Q: What does r²SCAN give for interstitial hydrogen in zinc-blende ZnSe [#216] (charge state +1) (remark: such values missed their lab check, which had only other elements)?
A: The Zn 2p E_B(defective) − E_B(pristine) in the initial-state picture for an atom 4.3 Å from the defect centre is 0.35 eV.

Q: What does r²SCAN give for Ag on Zn's site next to Mg on Zn's site in wurtzite ZnO [P63mc] (charge -1) (remark: such values missed their lab check, which had only other elements)?
A: The Zn 2p E_B(defective) − E_B(pristine) in the initial-state picture for an atom 2.8 Å from the defect centre is -0.50 eV, the Zn 2p E_B(defective) − E_B(pristine) in the initial-state picture for an atom 4.0 Å from the defect centre is -0.42 eV, the Zn 2p E_B(defective) − E_B(pristine) in the initial-state picture for an atom 4.1 Å from the defect centre is -0.24 eV, the Zn 2p binding-energy shift from the defect-free crystal in the initial-state approximation (average of 2 atoms 4.6 Å from the defect center) is -0.26 eV and the Zn 2p binding-energy shift from the defect-free crystal in the initial-state approximation (average of 2 atoms 4.7 Å from the defect center) is -0.42 eV.